Cu2Al (Cmcm) was studied in r2SCAN, where its number of electrons in occupied 3d states per Cu atom equals 9.7, its centroid of the occupied Cu 3d PDOS (E_F = 0) equals -3.66 eV, its number of electrons in occupied 3p states per Al atom equals 2.7 and its centroid of the occupied Al 3p PDOS (E_F = 0) equals -4.25 eV.
Within r2SCAN, Ca6Rh2In (Immm) is found to have a closest Rh–Rh contact distance of 2.72 Å, a d_NN(Ca–Rh) of 2.87 Å, a d_NN(Rh–In) of 2.94 Å and a d_NN(Ca–In) of 3.27 Å.
Within r²SCAN+U+rVV10, CsRbNiCl4 (P21/m) is found to have a formation energy relative to the convex hull of 67 meV atom⁻¹ and a ρ_calc of 3.29 g/cm^3.
Within r2SCAN, Ca3Pd3Au (Cmcm) is found to have a number of electrons in occupied 4d states per Pd atom of 9.6, a centroid of the occupied Pd 4d PDOS (E_F = 0) of -2.75 eV, a number of electrons in occupied 5d states per Au atom of 9.8 and a centroid of the occupied Au 5d PDOS (E_F = 0) of -4.47 eV.